Calculated properties

When the reaction Si-H + HCl → Si-Cl + H2 of one molecule with one Si-H bond in hydrogenated a-SiCN containing 21 atom % H (Si$_{46}$N$_{32}$C$_{26}$H$_{28}$ supercell) (at one 1.49 Å bond picked for a low transition state and for a low product, with the attacked Si bonded to 1 H, 2 N and 1 C, and the leaving H to 1 Si, with the molecule beside it, before it reacts) is calculated with r²SCAN+rVV10 (remark: the glass is a bond-switching model), the Bader charge of the attacked Si is 2.87 e, the Bader charge of the leaving H is -0.66 e, the Bader charge of the molecule's Cl is -0.41 e and the Bader charge of the transferred H is 0.34 e.
We ran r²SCAN+rVV10 on the reaction Si-O + NH3 → Si-NH2 + H-O of one molecule with one Si-O bond in amorphous CaMgSi2O6 (at one 1.7 Å bond picked for a low transition state, with the attacked Si bonded to 5 O, and the leaving O to 2 Si at an angle of 126° to the bond, in the product) (remark: a learned potential made the glass; other bonds change too) and found that its Bader charge of the attacked Si is 3.21 e, its Bader charge of the leaving O is -1.51 e, its Bader charge of the molecule's N is -1.60 e and its Bader charge of the transferred H is 0.67 e.
We ran r²SCAN+rVV10 on the reaction Si-OH + H2S → Si-SH + H2O of one molecule with one Si-OH bond in amorphous SiO2 with one OH group to six Si (modelled as Si36O75H6) (at one 1.61 Å bond picked for a low transition state, with the attacked Si bonded to 4 O, and the leaving O to 1 H and 1 Si at an angle of 119° to the bond, with the molecule beside it, before it reacts) (remark: the glass is a bond-switching model) and found that its Bader charge of the attacked Si is 3.26 e, its Bader charge of the leaving O is -1.45 e, its Bader charge of the molecule's S is 0.04 e and its Bader charge of the transferred H is -0.02 e.
When the reaction Si-N + CH3OH → Si-OCH3 + H-N of one molecule with one Si-N bond in amorphous Si2N2O (at one 1.73 Å bond picked for a low transition state, with the attacked Si bonded to 1 O and 3 N, and the leaving N to 3 Si at angles of 93° and 156° to the bond, before the molecule comes) is calculated with r²SCAN+rVV10 (remark: a learned potential made the glass), the Bader charge of the attacked Si is 3.10 e and the Bader charge of the leaving N is -2.31 e.
When the reaction Si-O + H2 → Si-H + H-O of one molecule with one Si-O bond in amorphous Zn2SiO4 (at one 1.6 Å bond picked for a low transition state, with the attacked Si bonded to 4 O, and the leaving O to 1 Si and 1 Zn at an angle of 109° to the bond, in the product) is calculated with r²SCAN+rVV10 (remark: a learned potential made the glass; other bonds change too; reducing the cations instead may be far more favourable), the Bader charge of the attacked Si is 3.11 e, the Bader charge of the leaving O is -1.29 e, the Bader charge of the molecule's attacking H is -0.68 e and the Bader charge of the transferred H is 0.64 e.
We ran r²SCAN+rVV10 on the reaction Si-H + HBr → Si-Br + H2 of one molecule with one Si-H bond in a-SiC:H with 42 at.% H (modeled as Si$_{40}$C$_{44}$H$_{60}$) (at one 1.49 Å bond picked as typical, with the attacked Si bonded to 2 H and 2 C, and the leaving H to 1 Si, with the molecule beside it, before it reacts) (remark: the glass is a bond-switching model) and found that its Bader charge of the attacked Si is 2.69 e, its Bader charge of the leaving H is -0.67 e, its Bader charge of the molecule's Br is -0.17 e and its Bader charge of the transferred H is 0.16 e.
When the reaction Si-F + H2S → Si-SH + HF of one molecule with one Si-F bond in FSG (SiOF) with 7 at.% F (modeled as Si$_{36}$F$_{8}$O$_{68}$) (at one 1.58 Å bond picked for a low transition state, with the attacked Si bonded to 1 F and 3 O, and the leaving F to 1 Si, with the molecule beside it, before it reacts) is calculated with r²SCAN+rVV10 (remark: the glass is a bond-switching model), the Bader charge of the attacked Si is 3.28 e, the Bader charge of the leaving F is -0.85 e, the Bader charge of the molecule's S is 0.07 e and the Bader charge of the transferred H is 0.00 e.
We ran r²SCAN+rVV10 on the reaction Si-O + CH3OH → Si-OCH3 + H-O of one molecule with one Si-O bond in porous organosilicate glass (SiCOH) with a CH3:Si ratio of 2:3 (Si$_{27}$C$_{18}$O$_{45}$H$_{54}$ model) (TS structure, for one Si–O bond (1.64 Å, Si–O–Si angle 128°) chosen for a low-lying TS, with 3 O and 1 C around the attacked Si and 2 Si around the leaving O) (remark: the glass is a bond-switching model) and found that its Bader charge of the attacked Si is 3.16 e, its Bader charge of the leaving O is -1.56 e, its Bader charge of the molecule's O is -1.36 e and its Bader charge of the transferred H is 0.67 e.
When the reaction Si-O + H2 → Si-H + H-O of one molecule with one Si-O bond in low-density amorphous SiO$_{2}$ (initial state with the molecule next to one 1.63 Å bond chosen for a low-lying TS, where the attacked Si has 4 O neighbors and the leaving O has 2 Si, at 125° to that bond) is calculated with r²SCAN+rVV10 (remark: the glass is a bond-switching model), the Bader charge of the attacked Si is 3.26 e, the Bader charge of the leaving O is -1.63 e, the Bader charge of the molecule's attacking H is 0.00 e and the Bader charge of the transferred H is 0.00 e.
We ran r²SCAN+rVV10 on the reaction Si-C + HBr → Si-Br + H-C of one molecule with one Si-C bond in a-SiOC (9 at.% C, H-free, Si$_{42}$C$_{10}$O$_{64}$ supercell) (at one 1.89 Å bond picked as typical, with the attacked Si bonded to 2 O and 2 C, and the leaving C to 4 Si at angles of 82°, 112° and 120° to the bond, before the molecule comes) (remark: the glass is a bond-switching model) and found that its Bader charge of the attacked Si is 3.03 e and its Bader charge of the leaving C is -2.74 e.
We ran r²SCAN+rVV10 on the reaction Si-CH3 + CH3OH → Si-OCH3 + CH4 of one molecule with one Si-CH3 bond in Si$_{22}$C$_{22}$O$_{33}$H$_{66}$ model of organosilicate glass (SiCOH) with a methyl-to-silicon ratio of 1 (at one 1.85 Å bond picked for a low product, with the attacked Si bonded to 3 O and 1 C, and the leaving C to 3 H and 1 Si at angles of 111°, 111° and 112° to the bond, in the product) (remark: the glass is a bond-switching model) and found that its Bader charge of the attacked Si is 3.26 e and its Bader charge of the molecule's O is -1.40 e.